Simulation summary

Compound  Space group  Functional  Result
Mn3W2Cl12  P31m, trigonal  r2SCAN+U+rVV10  ΔEf -1.32 eV atom⁻¹
K3Ca2Cm3S8  R-3m, rhombohedral  r2SCAN meta-GGA  ρ 4.78 g/cm³; formation energy ΔEcp relative to the most competing phases 31 meV/atom; cohesive energy 4.75 eV atom⁻¹